trigonal BiSb₂Te₃ (0001) surface (P3̄m1) | r²SCAN+rVV10 | work function 4.5 eV
PtZn2Ga (P4/mmm) | r²SCAN+rVV10 | formation energy -0.3 eV/atom
monoclinic PbY₈Sc₇O₁₆(O₂)₈ (Pm) | HSE06 hybrid DFT | computed band gap with spin-orbit coupling 1.96 eV
orthorhombic Fe₃Al₂B₂ (Cmmm) | r2SCAN meta-GGA | volume 10 Å³/atom
Mg3BeTe4 (I-42m) | G0W0 with spin-orbit coupling | computed band gap 3.7 eV
L21 Cu₂HfAl (211) surface | r2SCAN meta-GGA | work function 4.0 eV
tetragonal Ac₂BiO₂ (I4/mmm) | r2SCAN meta-GGA | net magnetic moment 0.0 μB/atom
hexagonal ScZrRe₃Al (P6₃mc) | DFT (PBEsol) | bulk modulus 212 GPa
orthorhombic K₂Pt₈P (010) surface (Amm2), different surface termination | DFT (PBEsol) | surface energy 1.3 J/m2
hexagonal Ta₂Re₃Si (P6₃/mmc) | r2SCAN meta-GGA | density 16.83 g/cm³ | energy above competing phases 181 meV/atom | cohesive energy 7.47 eV/atom | states at Fermi level 0.88 per eV per atom
monoclinic Zn₄(NH₂)₂ClF₅ (Pm) | r2SCAN meta-GGA | formation energy -1.5 eV/atom
tetragonal Rh₄Ga₃Sn (P4/mmm) | DFT (PBEsol) | volume 14 Å³/atom
trigonal Cu₄Ir₈Te₁₅ (P3m1) | r²SCAN+rVV10 | density 9.96 g/cm³ | energy above competing phases 170 meV/atom | cohesive energy 4.37 eV/atom | states at Fermi level 0.39 per eV per atom
monoclinic V₄Mo₂C₅ (C2/m) | r2SCAN meta-GGA | volume 10 Å³/atom
tetragonal Hf₂GeSi₃ (I4̄m2), point defect Hᵢ | r2SCAN meta-GGA | binding energy of one added H atom -1.16 eV | volume that one added H atom takes up 3.9 Å³ | change of the cell's net moment with one H atom added 0.00 μB
cubic LiLa₃N (Pm3̄m) | r²SCAN+rVV10 (remark: the magnetic order is undecided) | net magnetic moment 0.1 μB/atom